Computed values

InSbTe2Zr2 (P-4m2), partner: SrTiO3(001) by r²SCAN+rVV10 → adhesion energy per unit area on SrTiO3(001) at the r²SCAN+rVV10 level 0.54 J/m², r2SCAN+rVV10 wetting ratio with SrTiO3(001) 0.48
In3SnTe4Zr4 (Pmmm) by r²SCAN+rVV10 → adhesion energy per unit area on SrTiO3(001) at the r²SCAN+rVV10 level 0.50 J/m², r2SCAN+rVV10 wetting ratio with SrTiO3(001) 0.38
Ru6Si5Ti (Cmmm) by r²SCAN+rVV10 → adhesion energy per unit area on SrTiO3(001) at the r²SCAN+rVV10 level 1.29 J/m²
B4Hf2Hg4MgTi2 (P-3m1), partner: SrTiO3(001) by r²SCAN+rVV10 → adhesion energy per unit area on SrTiO3(001) at the r²SCAN+rVV10 level 0.93 J/m²
CoNi3Si8 (Pm-3m) by r²SCAN+rVV10 → adhesion energy per unit area on SrTiO3(001) at the r²SCAN+rVV10 level 2.04 J/m²